compound; space group; case; method; distance from the Hf atom to its nearest neighbour, Se (charge +2) [Å]; displacement of the Hf atom from the lattice site (charge +2) [Å]; distance from the Hf atom to its nearest neighbour, Se (charge +1) [Å]; displacement of the Hf atom from the lattice site (charge +1) [Å]
ordered Mg0.25Zn0.75Se; No. 215; substitutional Hf impurity at the Zn site, ordered phase of the alloy; HSE; 2.52; 0.02; 2.58; 0.01